DFT results

compound & system & theory & remark & bottleneck energy of the easiest permeation path through the glass, relative to the permeant in vacuum [eV] & energy barrier for diffusion along the easiest path through the glass (highest point minus lowest-energy site) [eV] \\
\hline
PSG with a 1:8 P:Si atomic ratio (modeled as Si$_{32}$P$_4$O$_{74}$) & one triplet O2 molecule, bottleneck of one supercell, Si6P1O7 ring, centered 1.99 Å from the nearest atom of the pristine host, shortest guest–host distance 2.48 Å for O···O & r²SCAN on r²SCAN+rVV10 geometries & not checked against measurements; the glass is a bond-switching model; the search can miss sites where the gas takes an electron or reacts & 1.03 & 1.13 \\